RPBE//r²SCAN+rVV10 predicts that the etch step (*NH)(*O)SiF2 + HF(g) + HF(g) → (*NH)SiF3 + *OH + HF(g) (HF breaking the Si-O back bond, with a second HF as the proton's relay; once the site has reacted with 1 HF) on amorphous Si2N2O with NH2, OH and NH surface densities of 1.7, 3.4 and 3.4 nm⁻², respectively (at the Si that starts bonded to F at 1.58, F at 1.60, O at 1.62 and N at 1.68 Å, whose 1.62 Å bond breaks, 1.18 nm² cell) (remark: not checked against measurements; a proton is already shared or passed in the adsorbed state; one patch of a glass that a learned potential made; one site of one small amorphous model; the surface is metastable, as it has a lower form) has a pre-reaction coadsorption energy of the two molecules (negative values indicate binding) of -1.04 eV.
HSE06 gives silicon substituting for hafnium near the interface of amorphous HfO2 on amorphous In3GaZn2O8 (2.5 Å into the amorphous HfO2 from interface 1, at a site bonded to 8 O) (remark: one site in one model) a spin-only total magnetic moment of the supercell, charge state 0 of 0.00 Bohr magnetons, a nearest-neighbour distance of the Si atom (Si–O), q = 0 of 1.616 angstrom and a q_IAO(Si), charge state 0 of 1.66 e.
RPBE//rev-vdW-DF2 gives the reaction Rh(hfac)(CO)2* → Rh(CF3C(O)CC(CF3)O)(CO)2* + H* on Rh(111) precovered with 5.7 NH per nm² (1.57 nm² cell, hfac: hexafluoroacetylacetonate) (remark: the barrier may be too high, as the path starts above the reactants' lowest state) an Ea from the adsorbed reactant of 3.19 eV, an apparent activation energy relative to the gas-phase reactant of 2.74 eV and a change in transition-state energy from the clean surface, with both energies relative to the gas of 1.86 eV.
r²SCAN gives an O atom (of a hydroxyl; neighbours In at 2.21 Å (which has 5 O), In at 2.39 Å (5 O), In at 2.41 Å (5 O); H at 0.968 Å; 0.97 Å from the defect) at interstitial H (charge -1; as a hydroxyl; nearest metals In at 2.6 Å, In at 2.7 Å, In at 2.7 Å, In at 2.7 Å and In at 2.7 Å) in amorphous InGaZnO_x (In/Ga/Zn molar ratio 4/1/1) (remark: not checked against measurements; a learned potential made the glass; the structure isn't a minimum in HSE06; it may ionize in a larger cell; metals trap two of the electrons, and in HSE06 such forms are almost never as stable as charge +1; without the cell's charged background, about 0.2 eV higher per unit of positive charge; with the core hole its sign may differ) an initial-state O 1s core-level binding energy shift relative to the O average in the defect-free film of 0.87 eV and an O 1s binding energy shift without final-state effects, relative to the same atom in the absence of the defect of 0.69 eV.
HSE06 ΔSCF on r²SCAN+rVV10 geometries predicts that a surface O atom (bonded to 2 Si, and to Hf of the adsorbate; 0.5 Å below the adsorbate-free surface's top heavy atom) beside intact adsorbed HfCp(NMe2)3 on amorphous SiO2 with 4.1 F per nm² (coverage 0.69 per nm²) (remark: its lab check passed, but had no case like this; one small patch, and a learned potential made the glass; the surface is metastable, as it has a lower form) has a binding energy Eb of the oxygen 1s level with respect to the vacuum level of the surface without adsorbates (calibrated to one measured line) of 538.07 eV and an O 1s binding energy shift relative to the substrate peak of -0.74 eV.
r²SCAN gives an O atom (bonded to 1 Ga and 2 Zn; to 1 Ga and 3 Zn without the defect; 3.51 Å from the defect) at an O vacancy with one H 4.2 Å away (charge -1; as H on metal; the missing O was bonded to 4 Zn; the metals nearest to the vacant site are Zn at 1.5 Å, Zn at 1.7 Å, In at 2.1 Å, Zn at 2.7 Å and Zn at 3.3 Å) in amorphous InGaZnO_x (In/Ga/Zn molar ratio 1/1/4) (remark: such values missed their lab check; a learned potential made the glass; it may ionize in a larger cell; metals trap two of the electrons, and in HSE06 such forms are almost never as stable as charge +1) a C_Q(¹⁷O) of 3.87 MHz and a quadrupolar asymmetry of 0.65.
rev-vdW-DF2 gives the band of the antisymmetric C-H stretch of CH3 bonded to C (the lower in wavenumber of 2 such; 2 modes per cell) at the reacting site after the step Ru(dmbd)(CO)3 → Ru(dmbd)(CO)2* + CO* (dmbd = 2,3-dimethylbutadiene) on bare W(110) surface (1.1 nm² cell) (remark: such values missed their lab check in r2SCAN+rVV10; the product may have lower forms) an intensity-weighted band center in the harmonic approximation of 2960 cm^-1.
r²SCAN gives an O atom (bonded to 1 In and 3 Zn; 3.16 Å from the defect) at interstitial H (charge -1; as H on metal; nearest metals Zn at 1.5 Å, Zn at 1.8 Å, Zn at 2.1 Å, Zn at 2.7 Å and Zn at 3.1 Å) in amorphous In-Zn-O with In:Zn = 1:3 (remark: such values missed their lab check; a learned potential made the glass; usually not the lowest form at this charge) a C_Q(¹⁷O) of 3.20 MHz and a quadrupolar asymmetry of 0.36.
r²SCAN gives V_O near the HfSiO4/Si(001) interface (2.7 Å into the amorphous HfSiO4 from interface 1, the upper (001) face of Si against HfSiO4, total charge 0, reaction: the O vacancy + H2 → 2 H on its cations) (remark: one path at one site in one model; not checked against measurements) an EIS − E(site⁰) − E(H2, gas) of 0.14 eV and a transition-state energy relative to the isolated neutral site and gas-phase H2 of 0.76 eV.
HSE06 gives an In vacancy near the In-terminated InAs(001)/HfO2 interface (1.0 Å into the InAs from interface 2, the lower cation-terminated (001) face of InAs against HfO2, at a site bonded to 2 As + 2 O) (remark: one site in one model; a metastable level; the defect moves or rebonds away from this site; this method missed its lab check) a thermodynamic charge transition level ε(+2/+1) referenced to the InAs valence band maximum of 0.02 eV, a CTL (+2/+1) depth below the InAs CBM of 0.23 eV, an Et − Ev (+2/+1), a-HfO2 of 2.17 eV and a trap depth below the conduction band of amorphous HfO2, +2/+1 transition of 3.39 eV.
PBEsol on HSE06 geometries predicts that a pair made of a Zn-on-Ga substitution and a Zn-on-Ga substitution in zinc-blende GaP (charge -1, spin 1/2, about C2v symmetry, nucleus: Ga with 4 P at 2.34 to 2.37 Å, 4.5 Å from the atom with the most spin, mean of 4 alike) (remark: probably depends on the cell's size) has a site spin magnetisation (Voronoi-cell integration) of 0.001 electrons.
r²SCAN+rVV10 predicts that the reaction Hf-O + HBr → Hf-Br + H-O of one molecule with one Hf-O bond in a-HfSiO4 (at one 2.11 Å bond picked as typical, with the attacked Hf bonded to 6 O, and the leaving O to 1 Si and 2 Hf at angles of 92° and 135° to the bond, in the product) (remark: a learned potential made the glass; other bonds change too; the attacked bond doesn't fully break) has a Hf···O separation of the attacked centre and the leaving atom of 2.38 angstrom, a r(Hf_attacked–Br_molecule) of 2.74 angstrom, a distance between the attacking molecule's bromine and the transferring hydrogen of 1.97 angstrom and an O(leaving)–H(transferred) distance of 1.00 angstrom.